Computed values

We ran RPBE//rev-vdW-DF2 on the Langmuir–Hinshelwood step BH₃* + F* → BH₂* + HF* on the (211) surface of Ir precovered with 12.8 F per nm² (1.09 nm² cell) (remark: not checked against measurements; the layer rearranges into a higher form than its reference, and a lower one may exist; a bond is so stretched that an adsorbate may be little more than its pieces; an adsorbed state may be short-lived) and found that its reaction energy (each species adsorbed separately) is 0.00 eV. When Al–CH₃CH(CH₂)CH₃ bond cleavage, Al(CH₃CH(CH₂)CH₃)* → Al* + CH₃CH(CH₂)CH₃*, on Al/Ru-terminated RuAl (110) is calculated with r2SCAN+rVV10//rev-vdW-DF2 (remark: this method puts whole depositions too far uphill; the slab's lower magnetic state isn't used), the reaction energy (each species adsorbed separately) is 0.02 eV. We ran r2SCAN+rVV10//rev-vdW-DF2 on the reaction HI* → H* + I* on Mo(110) precovered with 2.3 (Cp) per nm² (1.75 nm² cell) (remark: not checked against measurements) and found that its reaction energy (each species adsorbed separately) is -2.82 eV. When SiH₃CH₃* → CH₃* + SiH₃* on PF₃-precovered (4.3 nm⁻²) Co/Si-terminated CoSi(100) (1.17 nm² cell) is calculated with RPBE//rev-vdW-DF2 (remark: not checked against measurements), the reaction energy (each species adsorbed separately) is 0.42 eV.